At the PET-OMat-S (machine-learned potential) level, Sc3Zr2TiCo6 (space group Cmmm) (remark: without LO-TO splitting) shows a top zone-centre optical mode of 281 cm-1.

At the HSE06 level, monoclinic RbPBr<sub>6</sub> (space group C2/m) (ε<sub>biax</sub> = +3% in the (001) plane, all other strains zero) (remark: without LO-TO splitting) shows a top zone-centre optical mode of 373 cm-1.

At the PET-OMAD-S (machine-learned potential) level, rhombohedral NaSr<sub>2</sub>LiCl<sub>6</sub> (space group R3) (remark: without LO-TO splitting) shows a top zone-centre optical mode of 228 cm-1.

According to PET-OMAD-S (machine-learned potential), tetragonal Ti<sub>3</sub>Pt<sub>2</sub>Ga (space group P4/mmm) (remark: without LO-TO splitting) has a top zone-centre optical mode of 278 cm-1.

According to PBEsol, monoclinic magnesium sesquicarbide (space group C2/m) (+3.6% [001] uniaxial strain) (remark: without LO-TO splitting) has a top zone-centre optical mode of 1716 cm-1.

At the PBEsol level, tetragonal InAlAsP (space group P-4m2) (remark: without LO-TO splitting) shows a top zone-centre optical mode of 401 cm-1.

According to PBEsol, monoclinic Be<sub>2</sub>ZnCdS<sub>4</sub> (space group Pc) (remark: without LO-TO splitting) has a top zone-centre optical mode of 569 cm-1.

At the r2SCAN level, tetragonal Cd<sub>3</sub>Zn<sub>2</sub>S<sub>5</sub> (space group I-4m2) (remark: without LO-TO splitting) shows a top zone-centre optical mode of 315 cm-1.

At the HSE06 level, cubic AlRhPdZn (space group F-43m) (remark: without LO-TO splitting) shows a top zone-centre optical mode of 276 cm-1.

At the r2SCAN level, TaAlRu3 (space group Cmcm) (remark: without LO-TO splitting) shows a top zone-centre optical mode of 337 cm-1.

According to PET-OMAD-S (machine-learned potential), Cr3Si-type Mo<sub>3</sub>Al (remark: without LO-TO splitting) has a top zone-centre optical mode of 351 cm-1.

According to r2SCAN+rVV10, monoclinic SnGe<sub>3</sub>Se<sub>3</sub>Te (space group Pm) ((001)-plane biaxial strain: -0.8%) (remark: without LO-TO splitting) has a top zone-centre optical mode of 224 cm-1.